Calculations on a Zn atom (bonded to 3 O; 2.96 Å from the defect) at interstitial H (charge -1; as a hydroxyl; nearest metals Ga at 2.5 Å, In at 2.7 Å, Zn at 3.0 Å, In at 3.4 Å and In at 3.5 Å) in amorphous InGaZnO4 (cooled at 270 K/ps) with LAK on r²SCAN geometries (remark: such values missed their lab check; a learned potential made the glass; it may ionize in a larger cell; metals trap two of the electrons, and in HSE06 such forms are almost never as stable as charge +1) yield a quadrupole coupling C_Q of ⁶⁷Zn of 50.6 MHz.